{"compound": "intermetallic CuAl2", "space_group": "I4/mcm, No. 140", "system": "freestanding 1.12 nm thick membrane with (101) surface orientation, made, slab of 18 atomic layers cleaved to leave Al 0.34 Å above the underlying Cu plane on each face, upper face carrying an ordered array of 4.3 O adatoms per nm²", "method": "DFT (r2SCAN)", "remark": "not checked against measurements; for the clean film: partly reconstructed from the ideal cut", "E_ads per O atom (vs. ½ O2, negative = exothermic, ZPE excluded) [eV]": -3.72}